| crystal | symmetry | theory | result |
|---|---|---|---|
| rhombohedral ZrSr₇Si₆O₂₁ | R3̄ | DFT (r2SCAN) | theoretical minimum direct band gap 5.17 eV |
| trigonal Ga₂Ra₃Ge₄O₁₄ | P321 | DFT (r2SCAN) | energy above the ground-state hull 31 meV/atom; cohesive energy of the solid 5.11 eV/atom; ρ_calc 6.61 g cm⁻³; formation enthalpy with spin-orbit coupling -2.267 eV/atom |
| orthorhombic Pd₅CaSb₃ | Cmcm | DFT (r2SCAN) | Ca-3d N(EF) per eV per Ca atom 0.24; Pd-4d N(EF) per eV per Pd atom 0.27; Sb-5s N(EF) per eV per Sb atom 0.038; Sb-5p N(EF) per eV per Sb atom 0.50 |
| orthorhombic AlMoSi | Fdd2 | DFT (r2SCAN) | ΔHf -0.39 eV/atom |
| trigonal Nb₁₀Ge₇ | P3̄1m | DFT (r2SCAN) | stiffness coefficient c11 337 GPa; stiffness coefficient c12 123 GPa; stiffness coefficient c13 105 GPa; stiffness coefficient c33 333 GPa; stiffness coefficient c44 80.2 GPa; stiffness coefficient c15 13.5 GPa |
| orthorhombic Ag₃P₂O₇ | Imma | DFT (r2SCAN) | stiffness coefficient c11 82.6 GPa; stiffness coefficient c12 89.3 GPa; stiffness coefficient c13 50.4 GPa; stiffness coefficient c22 155 GPa; stiffness coefficient c23 58.7 GPa; stiffness coefficient c33 67.2 GPa |
| tetragonal Ni₅HfP | P4/mmm | DFT (r2SCAN) | CIELAB lightness L* 80; CIELAB a* (+ red, − green) -3; b* (CIELAB color) 3; CIE 1976 a,b chroma 4 |
| cubic ZnAg₂Zr | F4̄3m | DFT (r2SCAN) | Zr-4d N(EF) per eV per Zr atom 1.09; Ag-4d N(EF) per eV per Ag atom 0.062; Zn-3d N(EF) per eV per Zn atom 0.014 |
| trigonal Hf₃ScN₂ | P3̄m1 | DFT (r2SCAN) | imaginary part of the interband dielectric function at 3 eV 9.3; imaginary part of the interband dielectric function at 5 eV 7.7 |
| rhombohedral Ga₂La₂Te | R3̄m | r²SCAN+rVV10 | stiffness coefficient c11 130 GPa; stiffness coefficient c12 25.4 GPa; stiffness coefficient c13 42.2 GPa; stiffness coefficient c33 101 GPa; stiffness coefficient c44 55.0 GPa; stiffness coefficient c14 -22.4 GPa |
| tetragonal Nb₂RaK₂O₇ | I4/mmm | r²SCAN with spin–orbit coupling | spin splitting ΔEVB 0.00 meV; VB spin-splitting coefficient α 0.00 eV Å; SOC-induced conduction-band spin splitting 0.00 meV; spin-splitting strength α in the conduction band 0.00 eV Å |
| Ca2Mg2Cu | Cmc21 | DFT (r2SCAN) | energy width ΔE of the hyperbolic window 0.00 eV; ⟨ε2^inter⟩ (800–2500 nm) 51 |